Calculated properties

With HSE06, we obtain for TaWMoCo9 in R3m a density of states within about 0.4 eV of the Fermi energy of 0.416 states/eV per atom.

Calculations on CaC$_6$ in P6$_3$/mmc with PBEsol yield a density of states within about 0.4 eV of the Fermi energy of 0.210 states/eV per atom, a G$_{Hill}$ of 105.3 GPa, a VRH-averaged elastic modulus E of 260.2 GPa, a C11 of 742.8 GPa, a C12 of 100.1 GPa and a C13 of 34.84 GPa.

With PBEsol, we obtain for Y$_6$AsSb$_5$ in C2/m a density of states within about 0.4 eV of the Fermi energy of 0.161 states/eV per atom.

With r2SCAN, we obtain for an Y$_{Ba}$ center in CuBa in R-3m (substituted fraction x = 1/14) a density of states within about 0.4 eV of the Fermi energy of 0.783 states/eV per atom.

Calculations on a Ti$_{Zr}$ center in CoIrZr$_2$ in P4/mmm (substituted fraction x = 1/16) with PBEsol (remark: not the ground state) yield a density of states within about 0.4 eV of the Fermi energy of 0.915 states/eV per atom, a spin polarization ratio near the Fermi energy of -1.05 %, a cell spin magnetic moment of 9.664 μB and a max. atomic spin moment m$_s$ of 1.144 μB.

With r2SCAN, we obtain for Cd substituting for Al (next to 4 Pt) in Pt2CuAl3 in P-4m2 (1 in 12) a density of states within about 0.4 eV of the Fermi energy of 0.367 states/eV per atom.

Calculations on Zr$_3$HfSiC$_2$ in Cmcm with LDA yield a density of states within about 0.4 eV of the Fermi energy of 0.481 states/eV per atom.

With PBEsol, we obtain for Ir substituting for Co in B2 CoGa in Pm-3m (1 in 16) a density of states within about 0.4 eV of the Fermi energy of 0.592 states/eV per atom, a spin polarization ratio near the Fermi energy of 3.76 % and a max. atomic spin moment m$_s$ of 0.208 μB.

With HSEsol, we obtain for a neutral Pd$_{Si}$ center in Ni$_2$Pd$_4$Ge$_2$Si in Amm2 (36-atom host supercell) a density of states within about 0.4 eV of the Fermi energy of 0.293 states/eV per atom.

Calculations on CuAl2Se4 in P-42m with r2SCAN-L yield a density of states within about 0.4 eV of the Fermi energy of 0.538 states/eV per atom.

With TM, we obtain for a neutral Va$_{In}$ center in a sheet of InSb$_2$Se (36-atom host supercell) a density of states within about 0.4 eV of the Fermi energy of 0.365 states/eV per atom.

With r2SCAN, we obtain for a Hf$_{Mo}$ center in cubic perovskite MoBaO$_3$ in Pm-3m (substituted fraction x = 1/8) a density of states within about 0.4 eV of the Fermi energy of 0.379 states/eV per atom.

Calculations on pyrite-type rhodium dioxide with r2SCAN+D3(BJ)-ATM yield a density of states within about 0.4 eV of the Fermi energy of 0.650 states/eV per atom.

Calculations on PbSnMnZr$_6$ in P-6 with r2SCAN+rVV10 yield a density of states within about 0.4 eV of the Fermi energy of 0.969 states/eV per atom.

Calculations on Au$_4$Pd$_4$Pt in I4/mmm with PBEsol yield a density of states within about 0.4 eV of the Fermi energy of 0.945 states/eV per atom.

Calculations on a P$_{N}$ center (site 1 of 6) in TaZr$_2$Hf$_3$N$_6$ in P3m1 (P doping level: 4.17%) with v2-sregTM yield a density of states within about 0.4 eV of the Fermi energy of 0.292 states/eV per atom.